Relaxed structures from a DFT study of EtSH adsorbed on bare TiC(100)

They can include metastable forms and reference structures, such as a clean host or a free molecule. Learned potentials proposed many of the starting structures, and made any amorphous part.

A slab (C54H6STi52), relaxed in r2SCAN+rVV10 with the first 52 atoms held:
113
Lattice="11.0156 0 0 0 11.0156 0 0 0 28" pbc="T T F"
C 0 0 5
Ti 2.118 0.424 5
C 4.237 0.847 5
Ti 6.355 1.271 5
C 8.473 1.695 5
Ti 10.592 2.118 5
C 1.695 2.542 5
Ti 3.813 2.966 5
C 5.931 3.389 5
Ti 8.05 3.813 5
C 10.168 4.237 5
Ti 1.271 4.66 5
C 3.389 5.084 5
Ti 5.508 5.508 5
C 7.626 5.931 5
Ti 9.745 6.355 5
C 0.847 6.779 5
Ti 2.966 7.203 5
C 5.084 7.626 5
Ti 7.203 8.05 5
C 9.321 8.473 5
Ti 0.424 8.897 5
C 2.542 9.321 5
Ti 4.66 9.745 5
C 6.779 10.168 5
Ti 8.897 10.592 5
Ti 0 0 7.16
C 2.118 0.424 7.16
Ti 4.237 0.847 7.16
C 6.355 1.271 7.16
Ti 8.473 1.695 7.16
C 10.592 2.118 7.16
Ti 1.695 2.542 7.16
C 3.813 2.966 7.16
Ti 5.931 3.389 7.16
C 8.05 3.813 7.16
Ti 10.168 4.237 7.16
C 1.271 4.66 7.16
Ti 3.389 5.084 7.16
C 5.508 5.508 7.16
Ti 7.626 5.931 7.16
C 9.745 6.355 7.16
Ti 0.847 6.779 7.16
C 2.966 7.203 7.16
Ti 5.084 7.626 7.16
C 7.203 8.05 7.16
Ti 9.321 8.473 7.16
C 0.424 8.897 7.16
Ti 2.542 9.321 7.16
C 4.66 9.745 7.16
Ti 6.779 10.168 7.16
C 8.897 10.592 7.16
C -0.001 -0.001 9.322
Ti 2.119 0.424 9.292
C 4.236 0.847 9.321
Ti 6.355 1.271 9.293
C 8.473 1.695 9.32
Ti 10.591 2.12 9.293
C 1.695 2.542 9.321
Ti 3.813 2.966 9.294
C 5.931 3.389 9.321
Ti 8.05 3.812 9.294
C 10.168 4.237 9.321
Ti 1.27 4.66 9.293
C 3.39 5.084 9.321
Ti 5.507 5.508 9.293
C 7.627 5.932 9.323
Ti 9.742 6.364 9.302
C 0.846 6.779 9.322
Ti 2.968 7.203 9.292
C 5.083 7.626 9.319
Ti 7.211 8.051 9.302
C 9.322 8.474 9.322
Ti 0.415 8.895 9.301
C 2.543 9.321 9.319
Ti 4.66 9.744 9.293
C 6.78 10.168 9.322
Ti 8.899 10.582 9.301
Ti 0.006 0.007 11.391
Ti 4.236 0.847 11.397
Ti 8.473 1.694 11.394
Ti 1.695 2.543 11.398
Ti 5.931 3.389 11.398
Ti 10.168 4.239 11.397
Ti 3.39 5.084 11.397
Ti 7.622 5.928 11.397
Ti 0.853 6.776 11.392
Ti 5.086 7.627 11.396
Ti 2.542 9.32 11.392
Ti 6.773 10.171 11.395
C 2.118 0.424 11.506
C 6.353 1.271 11.505
C 10.593 2.118 11.507
C 3.813 2.965 11.505
C 8.048 3.813 11.505
C 1.272 4.66 11.505
C 5.507 5.506 11.504
C 9.746 6.344 11.513
C 2.965 7.201 11.505
C 7.189 8.047 11.501
Ti 9.321 8.474 11.478
C 0.439 8.898 11.5
C 4.66 9.746 11.503
C 8.893 10.603 11.511
H 0.219 9.94 14.036
S 9.296 8.553 14.166
H 9.75 10.833 14.393
H 10.18 7.585 14.47
C 10.342 9.958 14.669
C 10.692 9.952 16.143
H 0.264 9.071 16.405
H 0.273 10.835 16.384
H 9.796 9.961 16.764

A slab (C54H6STi52), relaxed in r2SCAN+rVV10 with the first 52 atoms held:
113
Lattice="11.0156 0 0 0 11.0156 0 0 0 28" pbc="T T F"
C 0 0 5
Ti 2.118 0.424 5
C 4.237 0.847 5
Ti 6.355 1.271 5
C 8.473 1.695 5
Ti 10.592 2.118 5
C 1.695 2.542 5
Ti 3.813 2.966 5
C 5.931 3.389 5
Ti 8.05 3.813 5
C 10.168 4.237 5
Ti 1.271 4.66 5
C 3.389 5.084 5
Ti 5.508 5.508 5
C 7.626 5.931 5
Ti 9.745 6.355 5
C 0.847 6.779 5
Ti 2.966 7.203 5
C 5.084 7.626 5
Ti 7.203 8.05 5
C 9.321 8.473 5
Ti 0.424 8.897 5
C 2.542 9.321 5
Ti 4.66 9.745 5
C 6.779 10.168 5
Ti 8.897 10.592 5
Ti 0 0 7.16
C 2.118 0.424 7.16
Ti 4.237 0.847 7.16
C 6.355 1.271 7.16
Ti 8.473 1.695 7.16
C 10.592 2.118 7.16
Ti 1.695 2.542 7.16
C 3.813 2.966 7.16
Ti 5.931 3.389 7.16
C 8.05 3.813 7.16
Ti 10.168 4.237 7.16
C 1.271 4.66 7.16
Ti 3.389 5.084 7.16
C 5.508 5.508 7.16
Ti 7.626 5.931 7.16
C 9.745 6.355 7.16
Ti 0.847 6.779 7.16
C 2.966 7.203 7.16
Ti 5.084 7.626 7.16
C 7.203 8.05 7.16
Ti 9.321 8.473 7.16
C 0.424 8.897 7.16
Ti 2.542 9.321 7.16
C 4.66 9.745 7.16
Ti 6.779 10.168 7.16
C 8.897 10.592 7.16
C 0 0 9.322
Ti 2.11 0.422 9.302
C 4.238 0.847 9.32
Ti 6.354 1.27 9.293
C 8.475 1.694 9.322
Ti 10.594 2.109 9.301
C 1.694 2.542 9.321
Ti 3.814 2.966 9.293
C 5.931 3.389 9.321
Ti 8.05 3.813 9.292
C 10.168 4.237 9.32
Ti 1.27 4.662 9.293
C 3.389 5.084 9.321
Ti 5.508 5.508 9.294
C 7.626 5.931 9.321
Ti 9.745 6.354 9.293
C 0.847 6.778 9.32
Ti 2.965 7.202 9.294
C 5.085 7.626 9.321
Ti 7.202 8.05 9.293
C 9.322 8.475 9.322
Ti 0.422 8.906 9.303
C 2.541 9.321 9.323
Ti 4.662 9.745 9.293
C 6.778 10.168 9.32
Ti 8.906 10.593 9.301
Ti 4.236 0.846 11.394
Ti 8.469 1.698 11.392
Ti 1.7 2.548 11.392
Ti 5.931 3.389 11.397
Ti 10.169 4.235 11.393
Ti 3.39 5.085 11.397
Ti 7.626 5.931 11.398
Ti 0.847 6.78 11.397
Ti 5.085 7.626 11.398
Ti 9.318 8.468 11.394
Ti 2.549 9.317 11.396
Ti 6.781 10.168 11.395
Ti 0.004 0.001 11.479
C 2.132 0.425 11.504
C 6.355 1.272 11.505
C 10.589 2.13 11.506
C 3.814 2.966 11.505
C 8.049 3.812 11.506
C 1.272 4.66 11.506
C 5.508 5.507 11.505
C 9.743 6.355 11.504
C 2.967 7.202 11.504
C 7.202 8.048 11.505
C 0.425 8.884 11.507
C 4.661 9.743 11.504
C 8.884 10.589 11.509
H 1.944 2.107 13.933
H 10.425 2.187 14.226
S 0.096 10.905 14.175
H 9.821 10.601 14.399
C 0.052 1.583 14.869
C 1.461 2.143 14.914
H 1.441 3.184 15.239
H 2.095 1.573 15.595
H 10.638 1.52 15.868

A slab (C54H6STi52), relaxed in r2SCAN+rVV10 with the first 52 atoms held:
113
Lattice="11.0156 0 0 0 11.0156 0 0 0 28" pbc="T T F"
C 0 0 5
Ti 2.118 0.424 5
C 4.237 0.847 5
Ti 6.355 1.271 5
C 8.473 1.695 5
Ti 10.592 2.118 5
C 1.695 2.542 5
Ti 3.813 2.966 5
C 5.931 3.389 5
Ti 8.05 3.813 5
C 10.168 4.237 5
Ti 1.271 4.66 5
C 3.389 5.084 5
Ti 5.508 5.508 5
C 7.626 5.931 5
Ti 9.745 6.355 5
C 0.847 6.779 5
Ti 2.966 7.203 5
C 5.084 7.626 5
Ti 7.203 8.05 5
C 9.321 8.473 5
Ti 0.424 8.897 5
C 2.542 9.321 5
Ti 4.66 9.745 5
C 6.779 10.168 5
Ti 8.897 10.592 5
Ti 0 0 7.16
C 2.118 0.424 7.16
Ti 4.237 0.847 7.16
C 6.355 1.271 7.16
Ti 8.473 1.695 7.16
C 10.592 2.118 7.16
Ti 1.695 2.542 7.16
C 3.813 2.966 7.16
Ti 5.931 3.389 7.16
C 8.05 3.813 7.16
Ti 10.168 4.237 7.16
C 1.271 4.66 7.16
Ti 3.389 5.084 7.16
C 5.508 5.508 7.16
Ti 7.626 5.931 7.16
C 9.745 6.355 7.16
Ti 0.847 6.779 7.16
C 2.966 7.203 7.16
Ti 5.084 7.626 7.16
C 7.203 8.05 7.16
Ti 9.321 8.473 7.16
C 0.424 8.897 7.16
Ti 2.542 9.321 7.16
C 4.66 9.745 7.16
Ti 6.779 10.168 7.16
C 8.897 10.592 7.16
Ti 2.118 0.422 9.28
C 4.237 0.845 9.317
Ti 6.358 1.268 9.29
C 8.472 1.691 9.316
Ti 10.589 2.117 9.295
C 1.694 2.543 9.334
Ti 3.82 2.958 9.29
C 5.935 3.385 9.319
Ti 8.044 3.809 9.285
C 10.171 4.237 9.334
Ti 1.28 4.674 9.312
C 3.385 5.082 9.344
Ti 5.516 5.503 9.289
C 7.624 5.928 9.318
Ti 9.736 6.354 9.292
C 0.847 6.774 9.347
Ti 2.966 7.203 9.315
C 5.083 7.624 9.326
Ti 7.207 8.052 9.285
C 9.316 8.474 9.318
Ti 0.414 8.902 9.29
C 2.54 9.32 9.328
Ti 4.665 9.75 9.289
C 6.778 10.167 9.316
Ti 8.894 10.593 9.289
C 11.012 11.012 9.318
Ti 4.246 0.839 11.391
Ti 8.467 1.681 11.391
Ti 1.7 2.478 11.379
Ti 5.945 3.37 11.393
Ti 10.103 4.218 11.39
Ti 3.468 5.021 11.422
Ti 7.619 5.93 11.391
Ti 0.76 6.827 11.425
Ti 5.129 7.636 11.376
Ti 9.301 8.483 11.392
Ti 2.534 9.361 11.377
Ti 6.777 10.17 11.393
Ti 11.001 11.013 11.392
C 2.115 0.417 11.503
C 6.358 1.264 11.499
C 10.582 2.099 11.498
C 3.827 2.942 11.504
C 8.046 3.804 11.508
C 5.519 5.49 11.506
C 9.716 6.363 11.503
C 2.978 7.223 11.531
C 7.197 8.048 11.497
C 0.403 8.902 11.504
C 4.667 9.751 11.497
C 8.889 10.591 11.501
C 1.248 4.629 11.612
H 3.153 7.487 12.606
S 1.702 5.267 13.216
H 10.041 3.647 13.725
H 1.373 3.134 14.282
C 0.998 4.141 14.485
C 10.503 4.196 14.555
H 10.136 5.222 14.555
H 1.461 4.493 15.41
H 10.151 3.698 15.462

A slab (C54H6STi52), relaxed in rev-vdW-DF2 with the first 52 atoms held:
113
Lattice="11.0101 0 0 0 11.0101 0 0 0 27.986" pbc="T T F"
C 0 0 4.998
Ti 2.117 0.424 4.998
C 4.235 0.847 4.998
Ti 6.352 1.27 4.998
C 8.469 1.694 4.998
Ti 10.587 2.117 4.998
C 1.694 2.541 4.998
Ti 3.811 2.965 4.998
C 5.928 3.387 4.998
Ti 8.046 3.811 4.998
C 10.163 4.235 4.998
Ti 1.27 4.658 4.998
C 3.387 5.082 4.998
Ti 5.505 5.505 4.998
C 7.622 5.928 4.998
Ti 9.74 6.352 4.998
C 0.847 6.776 4.998
Ti 2.965 7.199 4.998
C 5.082 7.622 4.998
Ti 7.199 8.046 4.998
C 9.316 8.469 4.998
Ti 0.424 8.893 4.998
C 2.541 9.316 4.998
Ti 4.658 9.74 4.998
C 6.776 10.163 4.998
Ti 8.893 10.587 4.998
Ti 0 0 7.156
C 2.117 0.424 7.156
Ti 4.235 0.847 7.156
C 6.352 1.27 7.156
Ti 8.469 1.694 7.156
C 10.587 2.117 7.156
Ti 1.694 2.541 7.156
C 3.811 2.965 7.156
Ti 5.928 3.387 7.156
C 8.046 3.811 7.156
Ti 10.163 4.235 7.156
C 1.27 4.658 7.156
Ti 3.387 5.082 7.156
C 5.505 5.505 7.156
Ti 7.622 5.928 7.156
C 9.74 6.352 7.156
Ti 0.847 6.776 7.156
C 2.965 7.199 7.156
Ti 5.082 7.622 7.156
C 7.199 8.046 7.156
Ti 9.316 8.469 7.156
C 0.424 8.893 7.156
Ti 2.541 9.316 7.156
C 4.658 9.74 7.156
Ti 6.776 10.163 7.156
C 8.893 10.587 7.156
C -0.001 -0.001 9.313
Ti 2.118 0.423 9.286
C 4.234 0.847 9.314
Ti 6.352 1.271 9.286
C 8.469 1.694 9.312
Ti 10.586 2.119 9.286
C 1.694 2.541 9.314
Ti 3.811 2.964 9.288
C 5.928 3.387 9.314
Ti 8.046 3.81 9.287
C 10.163 4.234 9.313
Ti 1.27 4.658 9.287
C 3.388 5.081 9.314
Ti 5.505 5.505 9.286
C 7.623 5.929 9.315
Ti 9.738 6.36 9.295
C 0.846 6.776 9.316
Ti 2.966 7.199 9.287
C 5.082 7.622 9.312
Ti 7.207 8.047 9.294
C 9.316 8.47 9.315
Ti 0.415 8.891 9.294
C 2.542 9.316 9.312
Ti 4.657 9.739 9.286
C 6.776 10.162 9.314
Ti 8.895 10.578 9.294
Ti 0.005 0.005 11.384
Ti 4.234 0.847 11.389
Ti 8.47 1.693 11.385
Ti 1.694 2.542 11.389
Ti 5.928 3.387 11.389
Ti 10.163 4.236 11.389
Ti 3.389 5.081 11.389
Ti 7.619 5.924 11.385
Ti 0.853 6.772 11.388
Ti 5.084 7.622 11.387
Ti 2.541 9.315 11.386
Ti 6.771 10.166 11.384
C 2.118 0.424 11.505
C 6.351 1.27 11.506
C 10.588 2.117 11.506
C 3.811 2.964 11.504
C 8.044 3.811 11.504
C 1.272 4.657 11.504
C 5.505 5.503 11.504
C 9.741 6.339 11.507
C 2.965 7.197 11.504
C 7.187 8.043 11.509
Ti 9.32 8.47 11.465
C 0.436 8.894 11.504
C 4.658 9.741 11.505
C 8.89 10.598 11.507
H 0.244 10.619 13.951
S 9.429 8.341 14.155
H 8.707 10.643 14.223
H 8.135 8.015 14.396
C 9.358 10.037 14.87
C 10.76 10.62 14.938
H 10.719 0.651 15.29
H 0.395 10.043 15.615
H 8.915 9.956 15.872

A slab (C54H6STi52), relaxed in vdW-DF2 with the first 52 atoms held:
113
Lattice="11.2415 0 0 0 11.2415 0 0 0 28.574" pbc="T T F"
C 0 0 5.103
Ti 2.161 0.433 5.103
C 4.324 0.864 5.103
Ti 6.485 1.297 5.103
C 8.647 1.73 5.103
Ti 10.809 2.161 5.103
C 1.73 2.594 5.103
Ti 3.891 3.027 5.103
C 6.053 3.459 5.103
Ti 8.215 3.891 5.103
C 10.376 4.324 5.103
Ti 1.297 4.755 5.103
C 3.459 5.188 5.103
Ti 5.621 5.621 5.103
C 7.782 6.053 5.103
Ti 9.945 6.485 5.103
C 0.864 6.918 5.103
Ti 3.027 7.351 5.103
C 5.188 7.782 5.103
Ti 7.351 8.215 5.103
C 9.512 8.647 5.103
Ti 0.433 9.079 5.103
C 2.594 9.512 5.103
Ti 4.755 9.945 5.103
C 6.918 10.376 5.103
Ti 9.079 10.809 5.103
Ti 0 0 7.307
C 2.161 0.433 7.307
Ti 4.324 0.864 7.307
C 6.485 1.297 7.307
Ti 8.647 1.73 7.307
C 10.809 2.161 7.307
Ti 1.73 2.594 7.307
C 3.891 3.027 7.307
Ti 6.053 3.459 7.307
C 8.215 3.891 7.307
Ti 10.376 4.324 7.307
C 1.297 4.755 7.307
Ti 3.459 5.188 7.307
C 5.621 5.621 7.307
Ti 7.782 6.053 7.307
C 9.945 6.485 7.307
Ti 0.864 6.918 7.307
C 3.027 7.351 7.307
Ti 5.188 7.782 7.307
C 7.351 8.215 7.307
Ti 9.512 8.647 7.307
C 0.433 9.079 7.307
Ti 2.594 9.512 7.307
C 4.755 9.945 7.307
Ti 6.918 10.376 7.307
C 9.079 10.809 7.307
C -0.001 -0.001 9.512
Ti 2.163 0.432 9.478
C 4.323 0.865 9.511
Ti 6.485 1.298 9.477
C 8.647 1.731 9.51
Ti 10.808 2.163 9.478
C 1.729 2.595 9.511
Ti 3.891 3.027 9.48
C 6.053 3.458 9.511
Ti 8.216 3.89 9.478
C 10.377 4.323 9.511
Ti 1.296 4.756 9.479
C 3.459 5.188 9.511
Ti 5.62 5.621 9.478
C 7.783 6.054 9.513
Ti 9.942 6.496 9.49
C 0.863 6.919 9.514
Ti 3.028 7.351 9.479
C 5.187 7.782 9.51
Ti 7.361 8.217 9.488
C 9.512 8.648 9.515
Ti 0.422 9.078 9.489
C 2.595 9.512 9.511
Ti 4.754 9.943 9.478
C 6.919 10.376 9.512
Ti 9.082 10.799 9.488
Ti 0.005 0.007 11.614
Ti 4.323 0.865 11.621
Ti 8.647 1.728 11.617
Ti 1.73 2.596 11.621
Ti 6.053 3.458 11.621
Ti 10.376 4.325 11.62
Ti 3.46 5.188 11.621
Ti 7.778 6.047 11.616
Ti 0.872 6.913 11.619
Ti 5.191 7.783 11.619
Ti 2.593 9.511 11.619
Ti 6.911 10.381 11.614
C 2.161 0.434 11.734
C 6.484 1.297 11.734
C 10.81 2.162 11.734
C 3.891 3.026 11.732
C 8.212 3.891 11.732
C 1.298 4.755 11.732
C 5.62 5.619 11.732
C 9.945 6.473 11.736
C 3.026 7.348 11.732
C 7.337 8.213 11.736
Ti 9.515 8.649 11.708
C 0.445 9.083 11.733
C 4.755 9.946 11.733
C 9.076 10.821 11.736
H 11.229 11.021 14.413
S 9.618 8.511 14.527
H 8.706 10.769 14.624
H 8.36 8.073 14.752
C 9.386 10.215 15.271
C 10.739 10.924 15.386
H 10.595 0.689 15.784
H 0.177 10.381 16.046
H 8.931 10.078 16.251

A slab (C54H6STi52), relaxed in rev-vdW-DF2 with the first 52 atoms held:
113
Lattice="11.0101 0 0 0 11.0101 0 0 0 27.986" pbc="T T F"
C 0 0 4.998
Ti 2.117 0.424 4.998
C 4.235 0.847 4.998
Ti 6.352 1.27 4.998
C 8.469 1.694 4.998
Ti 10.587 2.117 4.998
C 1.694 2.541 4.998
Ti 3.811 2.965 4.998
C 5.928 3.387 4.998
Ti 8.046 3.811 4.998
C 10.163 4.235 4.998
Ti 1.27 4.658 4.998
C 3.387 5.082 4.998
Ti 5.505 5.505 4.998
C 7.622 5.928 4.998
Ti 9.74 6.352 4.998
C 0.847 6.776 4.998
Ti 2.965 7.199 4.998
C 5.082 7.622 4.998
Ti 7.199 8.046 4.998
C 9.316 8.469 4.998
Ti 0.424 8.893 4.998
C 2.541 9.316 4.998
Ti 4.658 9.74 4.998
C 6.776 10.163 4.998
Ti 8.893 10.587 4.998
Ti 0 0 7.156
C 2.117 0.424 7.156
Ti 4.235 0.847 7.156
C 6.352 1.27 7.156
Ti 8.469 1.694 7.156
C 10.587 2.117 7.156
Ti 1.694 2.541 7.156
C 3.811 2.965 7.156
Ti 5.928 3.387 7.156
C 8.046 3.811 7.156
Ti 10.163 4.235 7.156
C 1.27 4.658 7.156
Ti 3.387 5.082 7.156
C 5.505 5.505 7.156
Ti 7.622 5.928 7.156
C 9.74 6.352 7.156
Ti 0.847 6.776 7.156
C 2.965 7.199 7.156
Ti 5.082 7.622 7.156
C 7.199 8.046 7.156
Ti 9.316 8.469 7.156
C 0.424 8.893 7.156
Ti 2.541 9.316 7.156
C 4.658 9.74 7.156
Ti 6.776 10.163 7.156
C 8.893 10.587 7.156
Ti 2.116 0.422 9.275
C 4.235 0.844 9.311
Ti 6.354 1.267 9.284
C 8.467 1.691 9.31
Ti 10.583 2.116 9.289
C 1.693 2.541 9.325
Ti 3.818 2.956 9.284
C 5.931 3.383 9.312
Ti 8.041 3.807 9.28
C 10.165 4.235 9.325
Ti 1.279 4.67 9.308
C 3.384 5.079 9.335
Ti 5.514 5.5 9.282
C 7.62 5.925 9.312
Ti 9.731 6.352 9.285
C 0.846 6.772 9.338
Ti 2.964 7.199 9.31
C 5.081 7.62 9.32
Ti 7.203 8.048 9.279
C 9.311 8.47 9.311
Ti 0.414 8.898 9.284
C 2.539 9.316 9.321
Ti 4.662 9.744 9.283
C 6.775 10.162 9.31
Ti 8.889 10.588 9.283
C 11.006 11.007 9.311
Ti 4.242 0.837 11.384
Ti 8.463 1.682 11.384
Ti 1.699 2.481 11.372
Ti 5.94 3.37 11.386
Ti 10.101 4.218 11.38
Ti 3.461 5.02 11.412
Ti 7.616 5.926 11.383
Ti 0.762 6.819 11.414
Ti 5.125 7.629 11.37
Ti 9.298 8.478 11.385
Ti 2.532 9.354 11.371
Ti 6.775 10.164 11.386
Ti 10.997 11.008 11.384
C 2.114 0.417 11.501
C 6.354 1.262 11.498
C 10.576 2.098 11.498
C 3.824 2.939 11.502
C 8.041 3.802 11.507
C 5.517 5.487 11.503
C 9.71 6.358 11.501
C 2.975 7.216 11.53
C 7.194 8.044 11.496
C 0.402 8.899 11.502
C 4.665 9.746 11.495
C 8.884 10.586 11.5
C 1.247 4.628 11.605
H 3.156 7.498 12.608
S 1.713 5.274 13.222
H 10.016 3.683 13.736
H 1.371 3.109 14.257
C 1.007 4.123 14.488
C 10.505 4.193 14.587
H 10.146 5.23 14.64
H 1.494 4.456 15.418
H 10.161 3.657 15.485

A slab (C54H6STi52), relaxed in vdW-DF2 with the first 52 atoms held:
113
Lattice="11.2415 0 0 0 11.2415 0 0 0 28.574" pbc="T T F"
C 0 0 5.103
Ti 2.161 0.433 5.103
C 4.324 0.864 5.103
Ti 6.485 1.297 5.103
C 8.647 1.73 5.103
Ti 10.809 2.161 5.103
C 1.73 2.594 5.103
Ti 3.891 3.027 5.103
C 6.053 3.459 5.103
Ti 8.215 3.891 5.103
C 10.376 4.324 5.103
Ti 1.297 4.755 5.103
C 3.459 5.188 5.103
Ti 5.621 5.621 5.103
C 7.782 6.053 5.103
Ti 9.945 6.485 5.103
C 0.864 6.918 5.103
Ti 3.027 7.351 5.103
C 5.188 7.782 5.103
Ti 7.351 8.215 5.103
C 9.512 8.647 5.103
Ti 0.433 9.079 5.103
C 2.594 9.512 5.103
Ti 4.755 9.945 5.103
C 6.918 10.376 5.103
Ti 9.079 10.809 5.103
Ti 0 0 7.307
C 2.161 0.433 7.307
Ti 4.324 0.864 7.307
C 6.485 1.297 7.307
Ti 8.647 1.73 7.307
C 10.809 2.161 7.307
Ti 1.73 2.594 7.307
C 3.891 3.027 7.307
Ti 6.053 3.459 7.307
C 8.215 3.891 7.307
Ti 10.376 4.324 7.307
C 1.297 4.755 7.307
Ti 3.459 5.188 7.307
C 5.621 5.621 7.307
Ti 7.782 6.053 7.307
C 9.945 6.485 7.307
Ti 0.864 6.918 7.307
C 3.027 7.351 7.307
Ti 5.188 7.782 7.307
C 7.351 8.215 7.307
Ti 9.512 8.647 7.307
C 0.433 9.079 7.307
Ti 2.594 9.512 7.307
C 4.755 9.945 7.307
Ti 6.918 10.376 7.307
C 9.079 10.809 7.307
Ti 2.161 0.431 9.461
C 4.325 0.863 9.507
Ti 6.489 1.294 9.473
C 8.645 1.726 9.505
Ti 10.805 2.159 9.48
C 1.729 2.595 9.525
Ti 3.898 3.019 9.476
C 6.058 3.455 9.508
Ti 8.208 3.886 9.467
C 10.38 4.324 9.525
Ti 1.309 4.771 9.493
C 3.454 5.185 9.539
Ti 5.63 5.615 9.474
C 7.78 6.049 9.508
Ti 9.935 6.484 9.477
C 0.864 6.912 9.542
Ti 3.026 7.349 9.513
C 5.188 7.781 9.518
Ti 7.356 8.218 9.467
C 9.505 8.648 9.507
Ti 0.421 9.086 9.475
C 2.591 9.514 9.52
Ti 4.761 9.952 9.473
C 6.917 10.376 9.505
Ti 9.075 10.81 9.472
C 11.237 11.237 9.507
Ti 4.336 0.858 11.614
Ti 8.642 1.714 11.614
Ti 1.732 2.523 11.602
Ti 6.072 3.437 11.615
Ti 10.306 4.3 11.608
Ti 7.777 6.051 11.614
Ti 5.242 7.797 11.598
Ti 9.487 8.659 11.614
Ti 2.587 9.564 11.599
Ti 6.916 10.382 11.616
Ti 11.223 11.238 11.614
C 2.158 0.428 11.733
C 6.489 1.291 11.726
C 10.796 2.138 11.721
C 3.909 3.003 11.729
C 8.214 3.882 11.738
Ti 3.55 5.115 11.655
C 5.631 5.601 11.734
C 9.914 6.494 11.726
Ti 0.762 6.974 11.652
C 7.344 8.214 11.725
C 0.408 9.083 11.732
C 4.765 9.955 11.722
C 9.07 10.808 11.728
C 3.043 7.378 11.769
C 1.267 4.715 11.885
H 3.181 7.601 12.852
S 1.735 5.357 13.528
H 10.216 3.933 14.175
H 1.346 3.169 14.556
C 1.046 4.181 14.836
C 10.776 4.306 15.039
H 10.481 5.34 15.223
H 1.597 4.469 15.734
H 10.467 3.697 15.894
